formula; space group; system; method; result
Co2PtPd3Ni6; Pmm2; -; PBE; "volumetric mass density 10.87 g cm⁻³; average nearest-neighbor distance ⟨d_NN⟩ 2.546 Å; lattice parameter along the a axis 3.663 Å; length of lattice vector b 3.700 Å; unit cell dimension c 11.10 Å; average nearest-neighbor distance at the 12-coordinate Co site 2.583 Å"
AgIn; Pm-3m; -; PBEsol; formation energy from the elements 0.0 eV/atom
OsIrLi2O6; #148; -; PBE; "lattice parameter along the a axis 5.126 Å; unit cell dimension c 13.25 Å; volumetric mass density 8.130 g cm⁻³; average nearest-neighbor distance ⟨d_NN⟩ 1.922 Å; distance from osmium to the closest atom in its first coordination shell 1.936 Å; longest Os bond length in the first coordination shell 1.936 Å"
Ag2Bi2SO3; Imm2; -; HSE06@PBE; computed E_g 0.8 eV
Sn2RbPCl6; #123; -1.2% biaxial strain parallel to (100); PBEsol; "unit cell dimension c 10.66 Å; volumetric mass density 3.179 g cm⁻³; average nearest-neighbor distance ⟨d_NN⟩ 2.849 Å; distance from phosphorus to the closest atom in its first coordination shell 3.726 Å; longest P bond length in the first coordination shell 3.971 Å; ε_⊥ (normal to the (100) plane) 0.371 %"
Hf2WTiO8; Pm; -; PBEsol; "lattice parameter along the a axis 4.771 Å; length of lattice vector b 3.072 Å; unit cell dimension c 9.516 Å; volumetric mass density 8.534 g cm⁻³; average nearest-neighbor distance ⟨d_NN⟩ 1.994 Å; lattice parameter β (conventional cell) 90.51 degrees"
ordered Ta0.5Nb0.5P; #25; -; PBE; mean atomic volume 16 A^3/atom
Mn4Hg2Se5Te; #156; -; SevenNet-l3i5 (machine-learned potential); bulk modulus 43 GPa